DFT results

Compound, Symmetry, Case, Method, Remark, Result, observed
tetragonal AgLa₅Se₈, #82, free holes, r2SCAN+SOC, -, (PF/τ)_max (300 K) 11 ×10¹⁰ W/(m K² s); (PF/τ)_max (600 K) 17 ×10¹⁰ W/(m K² s); (PF/τ)_max (900 K) 18 ×10¹⁰ W/(m K² s), -
tetragonal Cu₂BiLaO₂S₂, #99, -, DFT-r2SCAN, -, piezoelectric stress coefficient e33 maximized over crystal orientation 1.72 C/m²; maximum longitudinal piezoelectric coefficient d33* 28.3 pC/N; maximum shear piezoelectric coefficient d 70.5 pC/N; magnitude of the hydrostatic piezoelectric strain constant 5.9 pC/N; max. longitudinal piezo voltage constant g 74.5 mV m/N; largest squared thickness coupling factor 7.0 %, -
K2TiF6, P-3m1, -, DFT-HSE06, -, high-frequency dielectric constant 2.17; refractive index 1.47; refractive index anisotropy (Δn) 0.016; normal-incidence reflectance below the band gap 0.036; αe 8.66 Å³ per formula unit, refractive index 1.475 (at 589 nm)
orthorhombic RuTaP, #62, mobile electrons, r2SCAN+SOC, "The undoped crystal's own electrons and holes change the coefficient by 10 μV/K or more up to 10²¹ per cm³ at 300 K, up to 10²¹ at 600 K and up to 10²¹ at 900 K, and the second set's often at heavier doping and lower temperature too. Those values hang on the overlap, and on giving electrons and holes the same relaxation time. r2SCAN can close a real gap. HSE06 gives these bands no gap", (PF/τ)_max (300 K) 0.026 ×10¹⁰ W/(m K² s); (PF/τ)_max (600 K) 0.31 ×10¹⁰ W/(m K² s); (PF/τ)_max (900 K) 0.79 ×10¹⁰ W/(m K² s), -
tetragonal Nb₄HfBa₃O₁₅, #100, -, DFT-r2SCAN, has imaginary modes, softest phonon mode frequency (negative if unstable) -35 cm⁻¹; upper limit of the phonon spectrum 895 cm⁻¹, -
monoclinic GaPt₂Ca₂, #15, -, PBEsol+SOC, -, electron–phonon coupling constant λ 0.25; percentage of the electron-phonon coupling constant λ from the three lowest branches 13 %; superconducting transition temperature 0.00 K; anisotropic Tc 0.00 K; phonon-enhanced Sommerfeld coefficient 5.1 mJ/(K² mol of formula units); total DOS at the Fermi level (both spins) 0.34 per eV per atom, -
hexagonal InPtTb, #189, -, DFT-r2SCAN, -, ΔSC (no 4f moments) 0.52 meV; spread in the superconducting gap Δ (no 4f moments) 38 %; London penetration depth λL without 4f magnetic moments 68 nm; coherence length in the absence of 4f local moments 85 nm; phonon-enhanced Sommerfeld coefficient 11 mJ/(K² mol of formula units); total DOS at the Fermi level (both spins) 0.92 per eV per atom, -
rhombohedral RuSr₃O₆, #148, -, DFT-r2SCAN, -, nearest-neighbour Ru–O distance 1.93 Å; nearest-neighbour Sr–O distance 2.46 Å, -